First-principles data

ScZn2LiO4 [I-42m], on the lattice of LiZn2AlO4 | PBEsol | lowest zone-centre optic mode frequency (negative when imaginary) 141.5 cm⁻¹ | average electronic part of the relative permittivity 4.043 | static refractive index n(0) averaged over directions 2.011 | double refraction (ne − no) 0.011
iodyl fluoride (IO2F) [Cc], +3% biaxial strain in the (010) plane | GW (G0W0@r²SCAN) | computed direct band gap 4.012 eV
ordered PbS0.25Se0.5Te0.25 [Cmmm] | HSE06 | computed band gap 0.68 eV
MgScRu [P-62m] | MACE-MPA-0 (machine-learned potential) | isotropic shear modulus μ (Hill approximation) 32.41 GPa | VRH Young's modulus 88.00 GPa | C11 148.0 GPa | C12 106.8 GPa | C13 75.83 GPa | C33 126.8 GPa
CoV3Hf2 [R-3m], +2% uniaxial strain along [11-20] | HSE06 | lowest zone-centre optic mode frequency (negative when imaginary) 20.98 cm⁻¹
Ti2MoHfN4 [Pmm2] | PBEsol | bulk elastic modulus 305 GPa
palladium sulfate (PdSO4) [C2/c] | PBEsol (remark: without LO-TO splitting) | highest optical phonon frequency at Γ 1084 cm⁻¹
In3Ga5P8 [P3m1] | r²SCAN | formation energy -0.42 eV/atom
ordered KBeP0.5As0.5 [P-6m2] | PBEsol | cell volume per atom 21.3 A^3/atom
ZnNi5V4O16 [C2/m] | PBEsol | formation energy -1.68 eV/atom
GaRu2W [Fm-3m] | PET-OMAD-S (machine-learned potential) | lowest zone-centre optic mode frequency (negative when imaginary) 139.1 cm⁻¹
ordered Ir2PdIn2.5Ga0.5 [I4/mmm] | PBEsol | bulk elastic modulus 181 GPa
Cs3F2Br [P-3m1], -4.5% biaxial strain in the (10-10) plane | r²SCAN | lowest zone-centre optic mode frequency (negative when imaginary) 44.24 cm⁻¹ | average electronic part of the relative permittivity 2.489 | static refractive index n(0) averaged over directions 1.578
ZnBe3SeTe3 [Pm], +1% biaxial strain in the (100) plane | PBEsol | E_strain 1.856 meV atom⁻¹ | half-trace of the in-plane stress tensor (compression negative) 1.322 GPa
ZrSrAs2O8 [C2/m], at 12 GPa | r²SCAN | longest Zr bond length in the first coordination shell 2.086 Å | relative change in volume ΔV/V0 -16.79 %
CsHgInBr6 [P312] | PBEsol | C33 13.85 GPa | C44 4.88 GPa | Poisson's ratio νH in the Hill approximation 0.362 | longitudinal acoustic velocity (polycrystalline average) 2.060 km/s | vt (polycrystal) 0.958 km/s | θD from elastic constants 94.78 K